Computed values

Crystal  Symmetry  Theory  Formation energy per atom [eV/atom]
chalcophanite (ZnMn₃O₇·3H₂O)  -  r²SCAN+U+rVV10  -1.5
YNi3Ge2  P6/mmm  DFT-r2SCAN  -0.5
TiPd₃In  C2/c  DFT-r2SCAN  -0.6
LuPt₂Si₂  I4/mmm  DFT-r2SCAN  -1.0
NaZn₂F₅  Cmcm  r²SCAN+rVV10  -2.7
SrCa₂In₆O₁₂  P6̄  DFT-HSE06  -2.0
Hg₈Cd₂₃ReTe₃₂  P4̄2m  r²SCAN+rVV10  -0.4
CaAg2SiSe4  I222  DFT-HSE06  -0.8
La₂MgSb₂  I4/mmm  DFT-r2SCAN  -1.2
BaMg₂P₂  P3̄m1  r²SCAN+rVV10  -1.1
BiMgO₃  P2₁/c  DFT-r2SCAN  -1.7
Cu₈Sn₃MoSe₄S₈  Cm  DFT-r2SCAN  -0.4